Computed values

DD-RSH-CAM gives Cd on the C site in 4H-carborundum (substitutional site 2b, coordination number 4 with Si ligands, mean bond length at the site 1.88 Å) a zero phonon line (electron capture at charge +2) of 1.75 eV, a relaxation energy (electron capture at charge +2) of 0.23 eV, a mean phonon energy (electron capture at charge +2) of 76 meV, a lower bound on the Huang Rhys factor (electron capture at charge +2) of 3.1, a classical barrier to nonradiative capture (electron capture at charge +2) of 2.45 eV and an emission peak if radiative (electron capture at charge +2) of 1.51 eV.
DD-PBE0 gives F on O's site in amorphous Ga-Zn oxide (Ga:Zn = 1:5) (at an O site originally bonded to Ga at 1.84 Å, Zn at 1.96 Å, Zn at 2.06 Å, Zn at 2.15 Å, Fermi level at the conduction band minimum, against ½F2 and ½O2) (remark: a learned potential made the glass; not checked against measurements; one site in one model; the ion has left its site, so it's more like an interstitial near a neutral vacancy) a formation energy (charge -1) of -0.49 eV.
PBE0-D3(BJ)//ωB97X-D3(BJ) gives cleavage of the GaHBr–H bond in gas-phase GaH₂Br (remark: not checked against measurements) a bond dissociation energy at 0 K of 3.14 eV.
r²SCAN gives the bcc-W(110)/fcc-Cu(111) interface at an interfacial F coverage of 7 atoms nm⁻² (lower crystal first, 14:18 ratio of surface cells, max. strain 1.3%, 6° between close-packed directions of adjacent crystals) (remark: an idealized interface; a lower structure may exist) a net Bader charge per area of the F of -5.0 e/nm².
DD-r2SCAN predicts that Te on the O site in β-gallium sesquioxide (O site with Ga coordination number 3 and average bond distance 1.91 Å, supercell moment 1 μB for charge +3, 0 μB for charge +2) (remark: one charge is never the lowest (negative U)) has a transition level above valence band (+3/+2) of 2.12 eV and a transition level below conduction band (+3/+2) of 3.43 eV.
PBE0-D3(BJ)//ωB97X-D3(BJ) gives the gas-phase dissociative ionization e⁻ + FeCpH(CO)2 → FeCp(CO)2⁺ + H + 2 e⁻ (remark: not checked against measurements) a thermochemical threshold energy at 0 K of 9.47 eV.
r2SCAN on r2SCAN+rVV10 geometries predicts that the adsorbed product of the step O-H* + HfCl4 → O-HfCl3* + HCl on AlN(101̄0) surface with every topmost Al capped by one OH and every topmost N by one H (adsorbate coverage of 1.08 per nm²) (remark: the surface is metastable, as it has a lower form; the product may have lower forms) has a shift of the vacuum level by the adsorbate (relative to the adsorbate-free surface) of 1.25 eV.
TASK on r2SCAN geometries gives germanium (space group Fd-3m) substitutionally doped with gallium to 2.0×10²⁰ atoms/cm³ (0.463 atomic percent) (periodic dopants in the neutral charge state, undoped r2SCAN lattice vectors, spin-orbit effects omitted, bottom of the conduction band taken at L) (remark: not checked against measurements) a dopant scattering potential for holes (rms matrix element times cell volume, between states 0.37 Å⁻¹ apart and 0.16 eV from the band edge) of 75 eV Å³.
LAK on r2SCAN geometries predicts that the 3C polytype of SiC (F-43m) in which indium substitutes for 1.56% of the carbon atoms (7.6×10²⁰ dopants per cm³) (periodic dopants in the neutral charge state, lattice vectors of the r2SCAN-relaxed undoped host, spin-orbit effects omitted) (remark: not checked against measurements) has a calculated mean energy of the minority-spin In p level in the gap (above the valence band edge) of 1.79 eV, a calculated bottom of the minority-spin In p level in the gap (above the valence band edge) of 1.44 eV, a calculated top of the minority-spin In p level in the gap (above the valence band edge) of 2.07 eV, a filling of the minority-spin In p level in the gap of 67 % and a share on In of the minority-spin In p level in the gap of 31 %.
r2SCAN-D4//ωB97X-D3(BJ) gives the gas-phase dissociation SnH3(SMe) → SnH2(SMe) + H (remark: not checked against measurements) a bond dissociation energy at 0 K of 2.93 eV.
HSE06-D3(BJ)//r2SCAN+rVV10 gives the reaction C4H12NSi* + H2O → C4H13NOSi + H* at a full inhibitor layer of bis(dimethylamino)dimethylsilane (bound by SiMe2(NMe2)2 + H* → SiC4H12N* + C2H7N; 2.0 per nm²) on OH/NH-covered β-Si₃N₄(0001), with 6.0 OH nm⁻² and 6.0 NH nm⁻² (1.50 nm² of surface per supercell) (remark: r2SCAN+rVV10 missed its lab check on layers' densities and losses; the slab has a lower form) an activation barrier (from the adsorbed state) of 1.59 eV, a transition-state energy (relative to the separated reactants) of 1.22 eV, a reaction energy (from the separated reactants to the adsorbed products) of -0.28 eV, a reaction energy (from the separated reactants to the separated products) of 0.77 eV and a desorption energy of the gaseous product of 1.05 eV.
LAK on r2SCAN geometries gives an O atom (bonded to 1 In and 2 Zn; 2.74 Å from the defect) at an O vacancy holding one H (charge +1; as H on metal; the missing O was bonded to 4 In; nearest metals In at 1.9 Å, In at 2.3 Å, In at 2.3 Å, In at 2.4 Å and In at 3.8 Å) in a-In–Ga–Zn–O with cation ratio In:Ga:Zn = 5:1:6 (remark: such values missed their lab check; a learned potential made the glass) a quadrupole coupling C_Q of ¹⁷O of -5.10 MHz.